First-principles data

| formula | symmetry | theory | EFG tensor eigenvalue V_zz for Ag [×10²¹ V/m²] | quadrupole asymmetry parameter for silver | EFG tensor eigenvalue V_zz for Ru [×10²¹ V/m²] | quadrupole asymmetry parameter for ruthenium | magnitude of the Ru quadrupole coupling constant [MHz] | position of the highest-frequency peak in the ruthenium NQR spectrum [MHz] |
|---|---|---|---|---|---|---|---|---|
| AgRuO3 | Pmmm | r2SCAN meta-GGA | 12.5 | 0.67 | -1.01 | 0.48 | 11.3 | 3.25 |